Simulation summary

gaseous MoMe6⁺, doublet, in loosely held pieces, cation of: hexamethylmolybdenum
functional: ωB97X-D3(BJ)
zero-point energy: 5.896 eV

gaseous Ru(OAc)2⁻, doublet, anion of: bis(acetato)ruthenium
functional: ωB97X-D3(BJ)
zero-point energy: 2.791 eV

gaseous AsOI⁺, doublet, cation of: iodooxoarsenic
functional: ωB97X-D3(BJ)
zero-point energy: 0.089 eV

gaseous ZnH(NEtMe)⁻, doublet, anion of: (ethylmethylamido)hydridozinc
functional: ωB97X-D3(BJ)
remark: the ion is at best metastable
zero-point energy: 3.092 eV

gaseous VBr⁻, quartet, anion of: vanadium monobromide
functional: ωB97X-D3(BJ)
remark: a ground state's spin is unsure
zero-point energy: 0.014 eV
ω$_{e}$: 230 1/cm

gaseous WF3Cl, name: chlorotrifluorotungsten
functional: ωB97X-D3(BJ)
remark: a ground state's spin is unsure
zero-point energy: 0.211 eV
lowest harmonic frequency: 98 1/cm
harmonic wavenumber of the highest-frequency mode: 726 1/cm

gaseous dmamp⁻, singlet, anion of: 1-dimethylamino-2-methyl-2-propoxyl radical
functional: ωB97X-D3(BJ)
zero-point energy: 5.319 eV

gaseous Zr(NHMe)4⁺, doublet, cation of: tetrakis(methylamido)zirconium
functional: ωB97X-D3(BJ)
zero-point energy: 5.844 eV